Computed values

We ran DFT (PBEsol) on Au3Cu [Pmmn] (-0.8% biaxial strain in the (001) plane) and found that its calculated band-gap energy is 0.00 eV. As measured, unstrained Au3Cu (ordered L1_2, Pm-3m) has a band gap of 0 eV (metallic, no gap).

We ran BEEF-vdW on Ta₄MoSSe₉ [R3m] and found that its calculated band-gap energy is 0.00 eV.

When W2S2SeTe [P3m1] is calculated with PBE0@PBE, the calculated band-gap energy is 1.79 eV.

When Cd₂InSbO₆ [R3] (in the Mg₂InSbO₆ lattice) is calculated with HSE06 hybrid DFT, the calculated band-gap energy is 3.31 eV.